| Compound | Space group | System | Theory | Remark | Result |
|---|---|---|---|---|---|
| trigonal Pt3 S3 Se2 Te1 | No. 156 | - | HSE06+D3(BJ) | - | theoretical VBM–CBM gap 0.0 eV |
| orthorhombic Ca1 Ga1 Pt2 Sr1 | No. 44 | -1% biaxial strain in the (010) plane | PBEsol | without LO-TO splitting | highest optical phonon frequency at Γ 223 1/cm |
| tetragonal Br4 Co1 Cu2 | No. 121 | - | HSE06 | - | net magnetization 0.4 μB/atom |
| triclinic Br1 C2 N1 O1 | No. 2 | - | r2SCAN+rVV10 | doubtful: it includes the strain energy of another functional's geometry | ΔE$_f$ 0.0 eV atom⁻¹ |
| LiHgSBr | P3m1 | - | PBEsol | - | m$_e$* 0.07 m_e |
| rhombohedral Hg1 Mg2 S5 Zn2 | No. 160 | - | r²SCAN | doubtful | c-axis phonon thermal conductivity κ$_{ph}$ at room temperature 0.658 W/mK |
| tetragonal Ca1 Ga3 La2 | No. 123 | - | BEEF-vdW | - | cell volume per atom 27 A^3/atom |
| tetragonal Cd4 S2 Se1 Te1 | No. 115 | - | LDA | - | cell volume per atom 27 A^3/atom |
| Heusler HfPd2Al | Fm-3m | - | PBEsol | - | density of states within about 0.4 eV of the Fermi energy 0.549 states/eV per atom |
| ilmenite-type ZnSnO$_3$ | No. 148 | +3% biaxial strain in the (0001) plane | rigid-ion Morse (force field) | - | cell volume per atom 12 A^3/atom |
| orthorhombic As1 B5 N3 P1 | No. 44 | - | GFN1-xTB (tight binding) | - | cell volume per atom 8 A^3/atom |
| monoclinic Ba3 Ir1 O6 | No. 12 | - | optB86b-vdW | not the ground state; doubtful: it includes the strain energy of another functional's geometry | ΔE$_f$ -2.2 eV atom⁻¹ |
| rhombohedral Br6 Na2 Ru1 | No. 148 | - | OFR2 | - | net magnetization 0.2 μB/atom |
| tetragonal Ag2 Au1 Te4 Ti1 Tl1 | No. 111 | - | HSE12 | without LO-TO splitting | highest optical phonon frequency at Γ 274 1/cm |
| D03 Fe$_3$Ga | - | at 2 GPa | HISS | - | net magnetization 2.2 μB/atom |
| monoclinic Ag1 Sn1 | No. 11 | - | LDA | - | cell volume per atom 21 A^3/atom |